Crystal & Case & Method & Remark & Result \\
\hline
CCCC(a) → CCC(a) + C(a), Al$_3$Ti(110), Al termination & - & harmonic transition-state theory on RPBE//rev-vdW-DF2 & the surface itself rearranges & log10 k$_{fwd}$ (s⁻¹) at 200 °C 7.1; log10 k$_{fwd}$ (s⁻¹) at 300 °C 8.2; log10 k$_{fwd}$ (s⁻¹) at 400 °C 8.9; lg(k$_{rev}$/s⁻¹) at 300 °C, site-normalised, unit coverages 0.8 \\
CH$_3$NC(CH$_3$)NC(a) → CH$_3$CNCH$_3$(a) + CN(a) on the copper (111) surface & - & harmonic transition-state theory on optB88-vdW//rev-vdW-DF2 & the same calculation in rev-vdW-DF2 missed its lab check on barriers & log10 k$_{fwd}$ (s⁻¹) at 200 °C -0.5; log10 k$_{fwd}$ (s⁻¹) at 300 °C 1.9; log10 k$_{fwd}$ (s⁻¹) at 400 °C 3.6; lg(k$_{rev}$/s⁻¹) at 300 °C, site-normalised, unit coverages 1.4 \\
reaction RuO(chd)* → Ru(chd)* + O* on Ru(10-15) & chd: 1,3-cyclohexadiene & harmonic transition-state theory on rev-vdW-DF2 & this method missed its lab check on barriers & log10 k$_{fwd}$ (s⁻¹) at 200 °C 6.4; log10 k$_{fwd}$ (s⁻¹) at 300 °C 7.7; log10 k$_{fwd}$ (s⁻¹) at 400 °C 8.7; lg(k$_{rev}$/s⁻¹) at 300 °C, site-normalised, unit coverages 3.2 \\
reaction Si(CH3)(OCH(CH2N(CH3)2)(CH3))* → SiOCH(CH2N(CH3)2)(CH3)* + CH3* on Ni(111) & - & harmonic transition-state theory on rev-vdW-DF2 & this method missed its lab check on barriers & log10 k$_{fwd}$ (s⁻¹) at 200 °C 2.1; log10 k$_{fwd}$ (s⁻¹) at 300 °C 4.0; log10 k$_{fwd}$ (s⁻¹) at 400 °C 5.3; lg(k$_{rev}$/s⁻¹) at 300 °C, site-normalised, unit coverages 6.2 \\
the reaction cyclo[CH(O)CHCHCHCHCH]* + O* → cyclo[CCHCH(O)CHCHCH]* + OH* on Rh(211) & - & harmonic transition-state theory on optB88-vdW//rev-vdW-DF2 & the same calculation in rev-vdW-DF2 missed its lab check on barriers; a lower minimum lies just before the saddle & lg(k$_f$/s⁻¹) at 200 °C, site-normalised, unit coverages 2.6; lg(k$_f$/s⁻¹) at 300 °C, site-normalised, unit coverages 4.4; lg(k$_f$/s⁻¹) at 400 °C, site-normalised, unit coverages 5.7 \\
elementary step CHCHCHCHCCC* + * → CCHCHCHCCC* + H* on Mo(110) & - & harmonic transition-state theory on r²SCAN+rVV10//rev-vdW-DF2 & the same calculation in rev-vdW-DF2 missed its lab check on barriers & log10 k$_{fwd}$ (s⁻¹) at 200 °C 9.7; log10 k$_{fwd}$ (s⁻¹) at 300 °C 10.3; log10 k$_{fwd}$ (s⁻¹) at 400 °C 10.8; lg(k$_{rev}$/s⁻¹) at 300 °C, site-normalised, unit coverages 4.9 \\
formation of SiIN(CH$_3$)$_2$* and an adsorbed iodine atom from SiI$_2$N(CH$_3$)$_2$* on silicon-terminated C49-type TiSi$_2$(021) (Miller indices for a < c < b) & - & harmonic transition-state theory on r²SCAN+rVV10//rev-vdW-DF2 & the same calculation in rev-vdW-DF2 missed its lab check on barriers & log10 k$_{fwd}$ (s⁻¹) at 200 °C 10.2; log10 k$_{fwd}$ (s⁻¹) at 300 °C 10.6; log10 k$_{fwd}$ (s⁻¹) at 400 °C 10.9; lg(k$_{rev}$/s⁻¹) at 300 °C, site-normalised, unit coverages 3.4 \\
Mo(NH$_3$)Cl$_2$* → MoCl$_2$* + NH$_3$* on the Mo/N-terminated β-Mo$_2$N(001) surface & - & harmonic transition-state theory on rev-vdW-DF2 & this method missed its lab check on barriers & log10 k$_{fwd}$ (s⁻¹) at 200 °C 4.7; log10 k$_{fwd}$ (s⁻¹) at 300 °C 6.3; log10 k$_{fwd}$ (s⁻¹) at 400 °C 7.4 \\
reaction RhCl(PF₃)₂* + AlCl₃* → Rh(PF₃)₂* + AlCl₄* on the Al/Rh-terminated RhAl(110) surface & - & harmonic transition-state theory on r²SCAN+rVV10//rev-vdW-DF2 & the same calculation in rev-vdW-DF2 missed its lab check on barriers; only an estimate, as no saddle converged; further bonds break past the saddle & lg(k$_f$/s⁻¹) at 200 °C, site-normalised, unit coverages 3.9; lg(k$_f$/s⁻¹) at 300 °C, site-normalised, unit coverages 5.3; lg(k$_f$/s⁻¹) at 400 °C, site-normalised, unit coverages 6.3; lg(k$_{rev}$/s⁻¹) at 300 °C, site-normalised, unit coverages 1.6 \\
reaction SiH4* + Cl* → SiH3* + HCl* on Mo/Si-terminated tetragonal MoSi2(110) & - & harmonic transition-state theory on r²SCAN+rVV10//rev-vdW-DF2 & the same calculation in rev-vdW-DF2 missed its lab check on barriers & lg(k$_f$/s⁻¹) at 200 °C, site-normalised, unit coverages -0.7; lg(k$_f$/s⁻¹) at 300 °C, site-normalised, unit coverages 1.7; lg(k$_f$/s⁻¹) at 400 °C, site-normalised, unit coverages 3.4; lg(k$_{rev}$/s⁻¹) at 300 °C, site-normalised, unit coverages 12.9 \\
Ti(NH$_2$)I$_4$(ads) → Ti(NH)I$_4$(ads) + H(ads) on TiN(100) with mixed N/Ti termination & - & harmonic transition-state theory on RPBE//rev-vdW-DF2 & - & log10 k$_{fwd}$ (s⁻¹) at 200 °C 0.6; log10 k$_{fwd}$ (s⁻¹) at 300 °C 2.7; log10 k$_{fwd}$ (s⁻¹) at 400 °C 4.3; lg(k$_{rev}$/s⁻¹) at 300 °C, site-normalised, unit coverages 6.9 \\
SiF$_2$CH$_3$_ads → SiFCH$_3$_ads + F_ads on silicon-terminated CoSi$_2$(111) & - & harmonic transition-state theory on rev-vdW-DF2 & this method missed its lab check on barriers & log10 k$_{fwd}$ (s⁻¹) at 200 °C 7.4; log10 k$_{fwd}$ (s⁻¹) at 300 °C 8.2; log10 k$_{fwd}$ (s⁻¹) at 400 °C 8.8; lg(k$_{rev}$/s⁻¹) at 300 °C, site-normalised, unit coverages 11.0 \\
reaction CH$_3$NC(CH$_3$)NCH* → CH$_3$NC(CH$_3$)N* + CH* on Ru/Si-terminated CsCl-type RuSi(110) & - & harmonic transition-state theory on optB88-vdW//rev-vdW-DF2 & the same calculation in rev-vdW-DF2 missed its lab check on barriers & log10 k$_{fwd}$ (s⁻¹) at 200 °C 3.5; log10 k$_{fwd}$ (s⁻¹) at 300 °C 5.2; log10 k$_{fwd}$ (s⁻¹) at 400 °C 6.4; lg(k$_{rev}$/s⁻¹) at 300 °C, site-normalised, unit coverages 5.4 \\
NbCl$_2$_ads → NbCl_ads + Cl_ads on silicon-terminated NbSi$_2$(10$\bar{1}$2) & - & harmonic transition-state theory on rev-vdW-DF2 & this method missed its lab check on barriers; the surface itself rearranges; the saddle has no imaginary mode on a rigid slab & log10 k$_{fwd}$ (s⁻¹) at 200 °C 9.9; log10 k$_{fwd}$ (s⁻¹) at 300 °C 10.5; log10 k$_{fwd}$ (s⁻¹) at 400 °C 11.0 \\
AlH(CH$_3$)$_2$* → AlH(CH$_3$)* + CH$_3$* on the Al/Ni-terminated NiAl(110) surface with 12.8 preadsorbed Al atoms/nm² & supercell area of 0.94 nm² & harmonic transition-state theory on r²SCAN+rVV10//rev-vdW-DF2 & the same calculation in rev-vdW-DF2 missed its lab check on clean surfaces' barriers; the surface itself rearranges & log10 k$_{fwd}$ (s⁻¹) at 200 °C 9.4; log10 k$_{fwd}$ (s⁻¹) at 300 °C 10.0; log10 k$_{fwd}$ (s⁻¹) at 400 °C 10.4; log10 of the fraction of gas-phase collisions with the surface that lead to reaction at 300 °C 0.0 \\
RhH(PF$_3$)$_3$(ads) → RhH(PF$_3$)$_2$(ads) + PF$_3$(ads) on RhSi(011) with Si termination, MnP structure type, axes b < a < c & - & harmonic transition-state theory on optB88-vdW//rev-vdW-DF2 & the same calculation in rev-vdW-DF2 missed its lab check on barriers & log10 k$_{fwd}$ (s⁻¹) at 200 °C 8.5; log10 k$_{fwd}$ (s⁻¹) at 300 °C 9.1; log10 k$_{fwd}$ (s⁻¹) at 400 °C 9.5; lg(k$_{rev}$/s⁻¹) at 300 °C, site-normalised, unit coverages 4.3 \\
NiF$_2$(ads) → NiF(ads) + F(ads) on NiSi(111) with mixed Ni/Si termination & - & harmonic transition-state theory on RPBE//rev-vdW-DF2 & the saddle has no imaginary mode on a rigid slab; the surface itself rearranges; the barrier may be too low, as DFT didn't follow the whole path & log10 k$_{fwd}$ (s⁻¹) at 200 °C 12.1; log10 k$_{fwd}$ (s⁻¹) at 300 °C 12.2; log10 k$_{fwd}$ (s⁻¹) at 400 °C 12.3 \\
reaction cyclo[CCHCHCHCHCH]* → cyclo[CCCHCHCHCH]* + H* on Si-terminated TiSi(210) (axes b < c < a) & - & harmonic transition-state theory on r²SCAN+rVV10//rev-vdW-DF2 & the same calculation in rev-vdW-DF2 missed its lab check on barriers & log10 k$_{fwd}$ (s⁻¹) at 200 °C 3.4; log10 k$_{fwd}$ (s⁻¹) at 300 °C 5.1; log10 k$_{fwd}$ (s⁻¹) at 400 °C 6.4; lg(k$_{rev}$/s⁻¹) at 300 °C, site-normalised, unit coverages 7.6 \\
elementary step CH$_3$CH* + * → CH$_3$C* + H* on Ir(111) & - & harmonic transition-state theory on RPBE//rev-vdW-DF2 & the saddle is mainly another motion than the bond's breaking & log10 k$_{fwd}$ (s⁻¹) at 200 °C 12.6; log10 k$_{fwd}$ (s⁻¹) at 300 °C 12.6; log10 k$_{fwd}$ (s⁻¹) at 400 °C 12.6; lg(k$_{rev}$/s⁻¹) at 300 °C, site-normalised, unit coverages 3.3 \\
reaction Ni(dmap)* + H* → Ni* + Hdmap* on Si-terminated NiSi2(111) & Hdmap: 1-dimethylamino-2-propanol, dmap: 1-dimethylamino-2-propoxide & harmonic transition-state theory on RPBE//rev-vdW-DF2 & the saddle is only one stage's, and another may be higher; DFT didn't follow the whole path & lg(k$_f$/s⁻¹) at 200 °C, site-normalised, unit coverages -2.4; lg(k$_f$/s⁻¹) at 300 °C, site-normalised, unit coverages 0.7; lg(k$_f$/s⁻¹) at 400 °C, site-normalised, unit coverages 2.8; lg(k$_{rev}$/s⁻¹) at 300 °C, site-normalised, unit coverages 9.8 \\
the reaction cyclo[C(CH2)CHCHCHCH]* → cyclo[C(CH2)CCHCHCH]* + H* on Pt(111) & - & harmonic transition-state theory on r²SCAN+rVV10//rev-vdW-DF2 & the same calculation in rev-vdW-DF2 missed its lab check on barriers & log10 k$_{fwd}$ (s⁻¹) at 200 °C -0.8; log10 k$_{fwd}$ (s⁻¹) at 300 °C 1.6; log10 k$_{fwd}$ (s⁻¹) at 400 °C 3.3; lg(k$_{rev}$/s⁻¹) at 300 °C, site-normalised, unit coverages 6.8; log10 of the fraction of gas-phase collisions with the surface that lead to reaction at 300 °C 0.0 \\
TaCl$_5$* + Al* → TaCl$_4$* + AlCl* on Al-terminated Al$_3$Ta(110) & - & harmonic transition-state theory on RPBE//rev-vdW-DF2 & a lower path, on which other bonds change too, may exist & lg(k$_f$/s⁻¹) at 200 °C, site-normalised, unit coverages 1.7; lg(k$_f$/s⁻¹) at 300 °C, site-normalised, unit coverages 3.7; lg(k$_f$/s⁻¹) at 400 °C, site-normalised, unit coverages 5.1 \\
cyclo[CH(SiH)CHCHCHCH]* ⟶ (Cp)* + SiH* on TaSi$_2$(10$\bar{1}$2) with Si termination & - & harmonic transition-state theory on r²SCAN+rVV10//rev-vdW-DF2 & the same calculation in rev-vdW-DF2 missed its lab check on barriers & log10 k$_{fwd}$ (s⁻¹) at 200 °C 6.8; log10 k$_{fwd}$ (s⁻¹) at 300 °C 8.2; log10 k$_{fwd}$ (s⁻¹) at 400 °C 9.2; lg(k$_{rev}$/s⁻¹) at 300 °C, site-normalised, unit coverages 6.9 \\
the reaction Ti(N(CH3)2)3(Cp)* → Ti(N(CH3)2)2(Cp)* + N(CH3)2* on Al-terminated γ-TiAl(110) & - & harmonic transition-state theory on r²SCAN+rVV10//rev-vdW-DF2 & the same calculation in rev-vdW-DF2 missed its lab check on barriers; the energy of spin polarization is rev-vdW-DF2's; the slab's lower magnetic state isn't used & log10 k$_{fwd}$ (s⁻¹) at 200 °C 3.3; log10 k$_{fwd}$ (s⁻¹) at 300 °C 4.7; log10 k$_{fwd}$ (s⁻¹) at 400 °C 5.7; lg(k$_{rev}$/s⁻¹) at 300 °C, site-normalised, unit coverages -8.2; log10 of the fraction of gas-phase collisions with the surface that lead to reaction at 300 °C -6.3 \\